| Crystal | System | Functional | Remark | ⁵⁵Mn principal hyperfine coupling constant of smallest magnitude [MHz] | ⁵⁵Mn principal HFCC A<sub>ii</sub> (intermediate in magnitude) [MHz] | Strongest principal component of the manganese-55 hyperfine interaction [MHz] | Core-polarization (CP) term of the ⁵⁵Mn isotropic HFCC [MHz] |
|---|---|---|---|---|---|---|---|
| α-GaN | pair made of Mn substituting for Ga and B substituting for Ga (MnGa–BGa), charge +1, spin 3/2, about C1 symmetry, nucleus: Mn with 4 N at 1.87 to 1.94 Å, part of the defect and with the most spin | HSE06 | transition-metal guests' couplings missed their lab check; the orbital term is left out, and may be large | -46.3 | -68.2 | -128 | -261 |